zinc-blende GaAs, B–vacancy complex (B$_{\mathrm{Ga}}$–V$_{\mathrm{Ga}}$), charge -2, spin 1/2, about Cs symmetry, nucleus: As with 3 Ga at 2.42 to 2.45 Å, 3.78 Å from the atom with the most spin, mean of 2 alike; r2SCAN on HSE06 geometries; quadrupole coupling constant e²qQ/h of ⁷⁵As -47.9 MHz; Voronoi spin population of the atom 0.043 electrons